Relaxed structures from a DFT study of an O vacancy near the interface of amorphous SiO2 on β-Ga2O3(-201)

They can include metastable forms and reference structures, such as a clean host or a free molecule. Learned potentials proposed many of the starting structures, and made any amorphous part.

A reaction's end (Ga60HO155Si33, charge +1), relaxed in r2SCAN:
249
Lattice="10.5862 0 0 0.3246 10.5813 0 0 0 27.0751" pbc="T T T"
Ga 4.096 6.835 0.296
Ga 7.994 0.594 0.372
Ga 10.261 2.89 0.638
Ga 1.758 4.763 0.691
O 9.781 1.107 0.848
O 3.511 5.167 0.853
O 5.818 7.172 0.906
O 8.05 9.395 0.9
O 1.42 3.031 1.134
O 8.972 6.537 1.058
O 2.072 0.33 1.227
Ga 6.376 8.838 1.312
O 10.763 8.885 1.271
O 6.945 1.634 1.426
O 3.036 7.995 1.392
O 4.114 2.38 1.487
O 6.293 4.476 1.47
O 5.136 10.11 1.531
O 9.074 3.852 1.592
O 0.84 5.965 1.715
Ga 4.554 4.09 2.221
Ga 0.15 0.076 2.278
Ga 5.315 1.212 2.343
Ga 7.44 3.235 2.311
Ga 6.579 6.107 2.335
Ga 9.035 8.452 2.27
Ga 2.472 2.092 2.411
Ga 1.482 7.542 2.433
Ga 3.522 9.606 2.414
Ga 9.694 5.455 2.539
O 7.198 7.996 2.981
O 0.788 1.514 3.328
O 1.706 9.307 3.337
O 9.525 10.046 3.273
O 2.977 3.675 3.417
O 5.081 5.676 3.406
O 10.037 7.28 3.428
O 3.484 0.74 3.467
O 5.78 2.872 3.466
O 7.954 5.313 3.458
O 6.354 0.103 3.658
O 8.521 2.28 3.679
O 4.525 8.542 3.694
O 10.703 4.384 3.768
O 2.309 6.542 3.819
Ga 8.03 0.598 4.166
Ga 10.226 2.675 4.2
Ga 1.839 4.817 4.239
Ga 4.042 6.871 4.27
Ga 6.19 9.04 4.256
Ga 1.544 9.406 5.222
Ga 3.406 0.928 5.305
Ga 5.583 3.075 5.267
Ga 7.77 5.206 5.291
Ga 9.935 7.303 5.287
O 5.083 1.406 5.894
O 7.269 3.545 5.892
O 9.444 5.648 5.933
O 1.016 7.769 5.889
O 3.207 9.836 5.871
O 0.055 0.016 6.028
O 8.729 8.488 6.021
O 7.885 0.695 6.059
O 2.252 2.135 6.087
O 10.087 2.789 6.083
O 4.425 4.248 6.089
O 1.666 4.914 6.116
O 6.587 6.394 6.051
O 3.855 7.027 6.124
O 6.017 9.152 6.09
Ga 9.394 10.022 7.031
Ga 6.092 0.349 7.114
Ga 0.697 1.546 7.077
Ga 8.3 2.43 7.065
Ga 2.887 3.66 7.119
Ga 10.508 4.532 7.108
Ga 5.041 5.779 7.101
Ga 2.073 6.658 7.093
Ga 7.198 7.909 7.101
Ga 4.236 8.791 7.12
O 9.49 1.185 8.103
O 3.261 5.41 8.131
O 5.464 7.546 8.12
O 2.69 8.183 8.13
O 7.61 9.659 8.095
O 4.859 10.342 8.131
O 6.777 1.857 8.187
O 1.095 3.305 8.164
O 8.959 3.912 8.173
O 0.52 6.075 8.169
O 1.691 0.49 8.338
O 6.069 4.71 8.333
O 10.389 8.957 8.297
O 3.903 2.608 8.391
O 8.214 6.826 8.371
Ga 7.768 5.108 8.843
Ga 1.516 9.385 8.837
Ga 9.924 7.279 8.852
Ga 3.374 0.935 8.97
Ga 5.586 3.043 8.963
Ga 9.345 1.31 9.934
Ga 7.397 9.844 9.927
Ga 0.94 3.426 10.029
Ga 3.09 5.541 9.976
Ga 5.274 7.671 9.964
O 4.789 5.979 10.488
O 9.111 10.23 10.489
O 0.393 1.779 10.608
O 2.607 3.892 10.631
O 6.983 8.142 10.552
O 7.653 5.124 10.737
O 4.186 8.932 10.66
O 1.324 9.428 10.683
O 5.96 0.39 10.805
O 3.135 1.148 10.791
O 5.582 3.231 10.828
O 1.973 6.787 10.77
O 9.73 7.38 10.75
O 10.336 4.599 10.916
O 8.309 2.266 11.26
Ga 7.911 6.851 11.496
Ga 10.262 9.178 11.591
Ga 0.461 6.182 11.727
Ga 2.709 8.373 11.707
Ga 5.668 4.888 11.812
Ga 1.491 0.702 11.907
Ga 8.772 4.067 11.937
Ga 4.656 10.466 11.934
Ga 6.408 1.853 11.977
Ga 3.522 2.796 12.015
H 8.723 8.896 12.519
O 6.359 6.426 12.61
O 10.381 0.15 12.654
O 2.939 9.991 12.683
O 4.75 1.586 12.792
O 0.599 7.882 12.845
O 1.917 2.298 12.942
O 4.163 4.409 12.865
O 8.974 6.022 12.896
Ga 9.133 1.401 12.954
O 1.404 5.162 13.019
O 3.641 7.28 12.972
O 6.975 3.682 13.144
O 5.735 9.36 13.104
O 7.477 0.744 13.326
O 9.686 3.109 13.34
Ga 7.51 9.516 13.432
Ga 3.077 5.698 13.621
Ga 5.375 7.639 13.654
Ga 0.847 3.539 13.756
Si 8.441 6.572 14.402
O 7.467 7.883 14.381
Si 0.558 7.895 14.489
Si 6.982 3.869 14.807
O 1.68 6.864 15.034
O 0.875 9.39 14.951
O 7.798 5.264 15.118
O 9.789 7.203 15.069
O 4.888 7.246 15.351
O 7.66 2.555 15.484
O 5.5 3.988 15.479
O 0.742 4.207 15.456
O 9.265 0.417 15.577
O 3.153 5.175 15.647
Si 1.514 5.509 15.961
Si 0.486 10.464 16.096
O 1.149 1.163 16.278
Si 8.105 1.277 16.369
O 3.228 2.806 16.399
Si 4.186 4.099 16.401
Si 4.887 8.039 16.722
O 3.933 9.376 16.794
O 6.862 0.359 16.86
O 6.417 8.484 17.1
Si 2.126 2.015 17.287
O 0.963 5.977 17.371
O 0.493 9.575 17.431
O 8.909 1.737 17.68
O 4.492 4.575 17.92
O 4.264 7.139 17.936
Si 6.773 9.795 17.977
O 3.045 1.058 18.179
O 8.08 4.151 18.154
O 1.304 2.957 18.322
Si 3.827 10.11 18.254
O 9.142 6.432 18.679
Si 8.436 2.735 18.845
Si 4.872 5.92 18.793
O 6.473 6.142 18.794
Si 10.762 6.289 18.76
O 5.379 10.118 18.795
Si 1 9.226 18.934
O 8.021 9.542 18.986
Si 7.898 5.471 19.083
O 2.597 9.443 19.1
O 0.745 7.68 19.298
O 7.065 2.193 19.529
Si 0.615 3.452 19.721
O 0.543 5.067 19.729
O 9.705 2.842 19.833
O 10.569 10.123 19.836
O 4.288 5.923 20.301
Si 9.015 9.812 20.254
O 7.903 4.976 20.62
Si 6.933 1.559 21.031
O 8.104 0.465 21.091
O 1.39 3.054 21.056
O 5.484 0.88 21.259
O 9.104 8.568 21.289
O 3.305 10.29 21.714
Si 4.38 5.606 21.912
Si 7.292 4.362 21.998
O 7.313 2.743 22.057
O 5.729 4.742 22.123
Si 4.133 0.82 22.152
O 3.543 2.305 22.162
Si 2.335 3.342 22.332
O 3.022 4.804 22.312
O 0.878 8.798 22.531
Si 9.816 8.669 22.753
Si 2.157 9.787 22.813
O 4.502 6.885 22.905
O 8.257 4.929 23.152
O 1.183 0.595 23.294
O 9.275 10.021 23.487
O 9.301 7.361 23.562
O 4.553 0.513 23.683
O 1.475 3.104 23.714
O 3.056 9.199 24.018
Si 8.255 6.229 24.116
O 6.715 6.635 24.246
Si 0.924 1.73 24.39
Si 5.205 7.181 24.371
Si 4.399 9.897 24.64
O 9.931 1.611 24.749
O 5.518 8.76 24.652
Si 8.999 0.251 24.884
O 8.711 5.806 25.594
O 4.265 6.671 25.571
O 7.679 0.729 25.657
O 1.671 1.43 25.816
O 9.925 9.698 25.903
O 4.082 10.472 26.123
O 0.235 7.224 26.314
O 1.804 9.372 26.336
Si 2.259 0.169 26.666
O 10.702 4.631 26.716
Si 0.369 8.778 26.689
Si 9.778 6.04 26.757

A reaction's end (Ga60HO155Si33, charge +1), relaxed in r2SCAN:
249
Lattice="10.5862 0 0 0.3246 10.5813 0 0 0 27.0751" pbc="T T T"
Ga 4.092 6.837 0.291
Ga 7.991 0.599 0.367
Ga 10.257 2.895 0.633
Ga 1.754 4.766 0.686
O 9.777 1.112 0.844
O 3.506 5.17 0.851
O 5.814 7.176 0.9
O 8.046 9.399 0.892
O 1.415 3.035 1.13
O 8.969 6.546 1.056
O 2.066 0.332 1.223
Ga 6.372 8.842 1.301
O 10.761 8.887 1.266
O 6.94 1.641 1.417
O 3.03 7.998 1.384
O 4.109 2.385 1.48
O 6.287 4.483 1.465
O 5.133 10.113 1.526
O 9.069 3.86 1.584
O 0.835 5.969 1.708
Ga 4.549 4.095 2.217
Ga 0.146 0.079 2.274
Ga 5.311 1.217 2.334
Ga 7.436 3.24 2.303
Ga 6.574 6.113 2.331
Ga 9.031 8.453 2.261
Ga 2.467 2.096 2.405
Ga 1.476 7.547 2.426
Ga 3.516 9.61 2.407
Ga 9.69 5.459 2.535
O 7.193 7.999 2.973
O 0.785 1.518 3.324
O 1.701 9.311 3.331
O 9.519 10.048 3.264
O 2.973 3.677 3.415
O 5.076 5.682 3.404
O 10.034 7.283 3.422
O 3.479 0.744 3.457
O 5.775 2.878 3.457
O 7.949 5.317 3.452
O 6.35 0.11 3.648
O 8.518 2.284 3.67
O 4.518 8.546 3.686
O 10.698 4.388 3.764
O 2.304 6.545 3.811
Ga 8.027 0.602 4.157
Ga 10.222 2.678 4.196
Ga 1.834 4.821 4.236
Ga 6.183 9.046 4.241
Ga 4.033 6.877 4.266
Ga 1.534 9.411 5.217
Ga 3.397 0.935 5.292
Ga 5.576 3.082 5.258
Ga 7.767 5.205 5.284
Ga 9.934 7.304 5.281
O 5.074 1.412 5.88
O 7.262 3.546 5.884
O 9.436 5.654 5.932
O 1.013 7.772 5.883
O 3.199 9.843 5.858
O 0.043 0.024 6.011
O 7.881 0.697 6.049
O 6.583 6.393 6.045
O 8.729 8.49 6.013
O 2.245 2.134 6.089
O 10.083 2.794 6.077
O 4.415 4.256 6.075
O 1.659 4.921 6.112
O 3.842 7.036 6.12
O 6.012 9.155 6.074
Ga 9.397 10.024 7.025
Ga 6.087 0.351 7.087
Ga 0.686 1.543 7.075
Ga 8.296 2.433 7.059
Ga 2.877 3.668 7.109
Ga 10.505 4.536 7.103
Ga 5.033 5.779 7.088
Ga 2.062 6.673 7.101
Ga 7.196 7.912 7.078
Ga 4.215 8.8 7.107
O 9.487 1.192 8.095
O 3.256 5.421 8.126
O 5.455 7.551 8.094
O 2.676 8.199 8.143
O 7.604 9.658 8.069
O 4.854 10.345 8.112
O 6.771 1.854 8.173
O 1.096 3.309 8.156
O 8.953 3.921 8.162
O 0.51 6.082 8.166
O 1.673 0.475 8.336
O 6.062 4.709 8.325
O 10.39 8.959 8.293
O 3.902 2.618 8.373
O 8.193 6.849 8.387
Ga 7.761 5.116 8.83
Ga 3.358 0.945 8.924
Ga 9.916 7.288 8.856
Ga 1.497 9.383 8.909
Ga 5.586 3.038 8.962
Ga 9.351 1.318 9.935
Ga 5.228 7.668 9.914
Ga 7.398 9.88 9.884
Ga 0.952 3.429 10.021
Ga 3.093 5.545 9.972
O 4.795 5.981 10.477
O 9.101 10.242 10.465
O 0.403 1.784 10.591
O 2.621 3.895 10.621
O 6.922 8.185 10.582
O 7.662 5.134 10.724
O 4.165 8.934 10.652
O 5.937 0.417 10.751
O 3.119 1.16 10.751
O 5.583 3.223 10.826
O 1.997 6.798 10.779
O 9.727 7.36 10.751
O 1.262 9.436 10.754
O 10.363 4.605 10.907
O 8.32 2.288 11.25
Ga 7.952 6.864 11.482
Ga 0.478 6.191 11.724
Ga 10.133 9.195 11.741
Ga 5.689 4.879 11.79
Ga 2.693 8.383 11.752
Ga 4.606 10.543 11.826
Ga 1.47 0.704 11.899
Ga 8.797 4.081 11.918
H 6.166 8.833 11.929
Ga 6.429 1.834 11.996
Ga 3.529 2.822 12.016
O 6.395 6.405 12.587
O 10.395 0.219 12.694
O 2.977 10.021 12.683
O 4.744 1.572 12.773
O 5.948 9.237 12.812
O 1.929 2.311 12.924
O 4.182 4.427 12.861
O 9 5.979 12.892
O 0.661 7.864 12.86
Ga 9.117 1.444 12.987
O 1.438 5.176 13.017
O 3.72 7.313 12.997
O 6.966 3.651 13.145
Ga 7.983 9.377 13.228
O 7.481 0.707 13.291
O 9.697 3.146 13.343
Ga 3.107 5.731 13.618
Ga 0.867 3.554 13.746
Ga 5.497 7.593 13.715
Si 8.46 6.525 14.396
O 7.475 7.839 14.364
Si 0.577 7.873 14.501
Si 6.986 3.833 14.803
O 0.877 9.373 14.961
O 7.807 5.225 15.115
O 1.709 6.859 15.056
O 9.804 7.171 15.06
O 4.899 7.277 15.374
O 7.669 2.519 15.472
O 5.511 3.959 15.489
O 0.77 4.201 15.454
O 9.259 0.381 15.601
O 3.182 5.169 15.659
Si 1.543 5.497 15.972
Si 0.488 10.445 16.108
O 1.149 1.147 16.289
Si 8.102 1.251 16.381
O 3.232 2.791 16.407
Si 4.197 4.079 16.41
Si 4.891 8.046 16.76
O 3.934 9.379 16.826
O 6.849 0.365 16.897
O 6.419 8.483 17.138
Si 2.122 2.006 17.294
O 0.979 5.962 17.38
O 0.507 9.555 17.443
O 8.914 1.729 17.682
O 4.505 4.555 17.93
O 4.261 7.122 17.947
Si 6.77 9.799 18.008
O 3.036 1.057 18.203
O 8.086 4.142 18.159
O 1.3 2.956 18.321
Si 3.825 10.112 18.286
O 9.15 6.423 18.678
Si 8.442 2.725 18.848
Si 4.879 5.903 18.8
O 6.479 6.133 18.794
Si 10.769 6.279 18.765
O 5.375 10.118 18.828
Si 1.004 9.214 18.949
O 8.022 9.541 19.009
Si 7.905 5.464 19.085
O 2.599 9.436 19.127
O 0.75 7.668 19.31
O 7.073 2.186 19.538
Si 0.618 3.444 19.725
O 0.543 5.059 19.739
O 9.709 2.832 19.84
O 10.573 10.116 19.845
O 4.296 5.91 20.306
Si 9.021 9.809 20.27
O 7.907 4.975 20.624
Si 6.943 1.558 21.041
O 8.114 0.464 21.108
O 1.403 3.045 21.054
O 5.493 0.882 21.27
O 9.109 8.561 21.3
O 3.313 10.292 21.72
Si 4.385 5.601 21.919
Si 7.299 4.362 22.003
O 7.322 2.744 22.065
O 5.735 4.739 22.134
Si 4.142 0.821 22.161
O 3.551 2.305 22.175
Si 2.34 3.34 22.335
O 3.025 4.803 22.317
O 0.886 8.796 22.536
Si 9.825 8.665 22.761
Si 2.164 9.787 22.817
O 4.505 6.886 22.905
O 8.265 4.93 23.156
O 1.187 0.594 23.297
O 9.281 10.019 23.489
O 9.31 7.359 23.573
O 4.563 0.51 23.691
O 1.473 3.105 23.713
O 3.062 9.198 24.02
Si 8.258 6.229 24.12
O 6.718 6.637 24.241
Si 0.924 1.732 24.389
Si 5.208 7.18 24.372
Si 4.404 9.896 24.646
O 9.931 1.613 24.746
O 5.52 8.757 24.665
Si 8.998 0.254 24.883
O 8.704 5.807 25.6
O 4.265 6.664 25.568
O 7.676 0.733 25.651
O 1.67 1.434 25.815
O 9.92 9.703 25.906
O 4.08 10.474 26.126
O 0.232 7.227 26.309
O 1.8 9.376 26.329
Si 2.255 0.172 26.663
O 10.7 4.635 26.711
Si 0.367 8.781 26.686
Si 9.776 6.043 26.757

A reaction's end (Ga60HO155Si33, charge +1), relaxed in HSE06:
249
Lattice="10.5862 0 0 0.3246 10.5813 0 0 0 27.0751" pbc="T T T"
Ga 4.095 6.827 0.302
Ga 7.985 0.594 0.369
Ga 10.248 2.897 0.664
Ga 1.744 4.764 0.7
O 9.764 1.117 0.85
O 3.495 5.167 0.85
O 5.807 7.173 0.924
O 8.037 9.4 0.907
O 1.411 3.03 1.128
O 8.967 6.54 1.061
O 2.065 0.325 1.217
Ga 6.368 8.837 1.325
O 10.756 8.89 1.274
O 6.932 1.634 1.418
O 3.029 7.992 1.394
O 4.102 2.381 1.498
O 6.277 4.477 1.487
O 5.128 10.106 1.543
O 9.057 3.86 1.604
O 0.825 5.97 1.718
Ga 4.54 4.089 2.226
Ga 0.132 0.079 2.28
Ga 5.306 1.213 2.341
Ga 7.423 3.229 2.308
Ga 9.022 8.459 2.278
Ga 2.459 2.094 2.412
Ga 6.56 6.106 2.351
Ga 1.478 7.543 2.433
Ga 3.508 9.609 2.416
Ga 9.676 5.463 2.548
O 7.182 8.008 2.986
O 0.766 1.522 3.315
O 1.69 9.306 3.339
O 9.509 10.053 3.271
O 2.955 3.682 3.408
O 5.058 5.68 3.407
O 10.016 7.285 3.432
O 3.457 0.739 3.469
O 5.767 2.869 3.47
O 7.938 5.33 3.469
O 6.345 0.107 3.657
O 8.51 2.275 3.676
O 4.511 8.542 3.695
O 10.69 4.381 3.766
O 2.297 6.539 3.818
Ga 8.017 0.6 4.173
Ga 10.209 2.676 4.206
Ga 1.821 4.818 4.241
Ga 4.024 6.875 4.273
Ga 6.169 9.05 4.255
Ga 1.53 9.4 5.229
Ga 3.387 0.922 5.308
Ga 5.577 3.061 5.274
Ga 7.762 5.196 5.3
Ga 9.923 7.299 5.292
O 5.067 1.392 5.883
O 7.262 3.533 5.888
O 9.438 5.642 5.926
O 1.006 7.759 5.882
O 3.195 9.827 5.866
O 0.046 0.006 6.044
O 8.725 8.479 6.036
O 7.878 0.686 6.062
O 2.237 2.122 6.101
O 10.075 2.778 6.087
O 4.421 4.233 6.101
O 1.657 4.905 6.117
O 6.58 6.379 6.066
O 3.845 7.016 6.125
O 6.009 9.141 6.087
Ga 9.381 10.022 7.044
Ga 6.074 0.342 7.114
Ga 0.674 1.542 7.092
Ga 8.286 2.421 7.084
Ga 2.871 3.653 7.117
Ga 10.493 4.527 7.11
Ga 5.03 5.771 7.102
Ga 2.06 6.651 7.095
Ga 7.188 7.9 7.098
Ga 4.221 8.783 7.121
O 9.466 1.182 8.131
O 3.244 5.407 8.133
O 5.449 7.543 8.12
O 2.67 8.181 8.121
O 7.593 9.649 8.093
O 4.838 10.339 8.117
O 6.739 1.857 8.161
O 1.074 3.3 8.17
O 8.938 3.924 8.156
O 0.505 6.071 8.164
O 1.677 0.481 8.341
O 6.056 4.709 8.343
O 10.38 8.944 8.297
O 3.883 2.604 8.387
O 8.204 6.817 8.373
Ga 1.499 9.38 8.837
Ga 7.753 5.104 8.854
Ga 9.91 7.272 8.851
Ga 3.359 0.931 8.956
Ga 5.566 3.042 8.955
Ga 7.413 9.791 9.926
Ga 9.315 1.296 9.987
Ga 0.929 3.4 10.036
Ga 3.071 5.528 9.978
Ga 5.269 7.652 9.964
O 4.767 5.971 10.495
O 9.116 10.189 10.484
O 0.388 1.753 10.609
O 2.59 3.883 10.631
O 6.98 8.098 10.553
O 7.644 5.107 10.749
O 9.73 7.356 10.748
O 4.18 8.906 10.664
O 1.318 9.409 10.683
O 5.976 0.326 10.808
O 3.143 1.135 10.78
O 5.529 3.215 10.82
O 1.96 6.762 10.8
O 10.321 4.547 10.961
O 8.19 2.303 11.107
Ga 7.909 6.818 11.516
Ga 10.263 9.171 11.59
Ga 0.42 6.169 11.735
Ga 2.704 8.363 11.705
Ga 5.672 4.874 11.792
Ga 1.482 0.705 11.901
Ga 6.457 1.809 11.915
Ga 8.745 3.928 11.897
Ga 4.652 10.452 11.922
Ga 3.562 2.768 11.98
H 8.684 8.854 12.488
O 6.344 6.406 12.623
O 10.382 0.127 12.669
O 2.931 9.99 12.665
O 4.798 1.563 12.757
O 4.168 4.386 12.847
O 1.94 2.292 12.927
O 8.983 6.06 12.914
O 0.573 7.89 12.86
O 1.384 5.164 13.024
O 3.62 7.272 12.995
O 7.007 3.694 13.135
O 5.699 9.334 13.099
O 7.5 0.706 13.338
O 9.693 3.007 13.337
Ga 7.469 9.488 13.381
Ga 9.224 1.242 13.46
Ga 3.074 5.664 13.569
Ga 0.847 3.526 13.713
Ga 5.357 7.617 13.663
Si 8.436 6.598 14.4
O 7.447 7.892 14.383
Si 0.536 7.904 14.496
Si 6.987 3.908 14.78
O 1.645 6.874 15.046
O 0.858 9.405 14.97
O 7.811 5.282 15.122
O 9.762 7.25 15.092
O 0.755 4.184 15.422
O 4.9 7.251 15.376
O 9.349 0.596 15.478
O 7.649 2.581 15.474
O 5.512 4.026 15.457
O 3.146 5.188 15.611
Si 1.504 5.497 15.926
Si 0.545 10.513 16.087
O 1.223 1.182 16.272
Si 8.115 1.335 16.372
O 3.271 2.842 16.404
Si 4.202 4.151 16.379
Si 4.913 8.055 16.732
O 6.945 0.337 16.846
O 3.965 9.396 16.785
O 6.446 8.496 17.099
Si 2.185 2.046 17.293
O 0.951 5.926 17.348
O 0.431 9.679 17.438
O 8.941 1.767 17.665
O 4.51 4.633 17.893
O 4.302 7.191 17.975
Si 6.806 9.795 17.978
O 3.11 1.088 18.17
O 8.078 4.149 18.174
Si 3.855 10.132 18.238
O 1.345 2.962 18.328
Si 0.192 6.285 18.734
O 9.159 6.417 18.694
Si 4.891 5.947 18.805
O 6.493 6.15 18.823
O 5.409 10.136 18.777
Si 8.465 2.742 18.857
Si 0.992 9.259 18.911
O 2.585 9.495 19.049
O 8.036 9.543 19.002
Si 7.912 5.469 19.104
O 0.761 7.699 19.206
O 7.113 2.163 19.535
Si 0.653 3.473 19.718
O 0.584 5.086 19.723
O 9.746 2.857 19.819
O 10.571 10.112 19.855
O 4.301 5.918 20.308
Si 9.022 9.798 20.278
O 7.924 4.964 20.634
Si 6.948 1.546 21.041
O 8.106 0.442 21.12
O 1.414 3.072 21.054
O 5.493 0.882 21.258
O 9.119 8.549 21.299
O 3.323 10.273 21.71
Si 4.397 5.598 21.919
Si 7.305 4.353 22.009
O 7.322 2.736 22.057
O 5.745 4.735 22.121
Si 4.143 0.808 22.152
O 3.547 2.288 22.16
Si 2.352 3.335 22.339
O 3.047 4.792 22.323
O 0.893 8.788 22.53
Si 9.835 8.646 22.761
Si 2.17 9.778 22.808
O 4.519 6.873 22.911
O 8.262 4.914 23.168
O 1.201 0.591 23.273
O 9.287 9.988 23.499
O 9.326 7.332 23.556
O 4.562 0.5 23.679
O 1.484 3.091 23.71
O 3.063 9.194 24.014
Si 8.269 6.22 24.123
O 6.735 6.646 24.237
Si 0.932 1.714 24.377
Si 5.222 7.175 24.375
O 5.521 8.755 24.649
Si 4.403 9.889 24.638
O 9.94 1.59 24.722
Si 9.006 0.239 24.884
O 7.69 0.728 25.649
O 8.713 5.808 25.603
O 4.292 6.664 25.578
O 1.673 1.41 25.799
O 9.926 9.701 25.917
O 4.078 10.463 26.117
O 0.227 7.226 26.321
O 1.8 9.362 26.334
Si 2.256 0.158 26.661
O 10.691 4.633 26.73
Si 0.366 8.777 26.699
Si 9.775 6.041 26.771
